When a (101̄0)-oriented Ba₆Cd₇Ge₃₀K₂Sn₉ surface (space group R3) is calculated with r2SCAN+rVV10 (remark: perhaps lowered by a distortion), the surface energy σ is 0.79 J m⁻².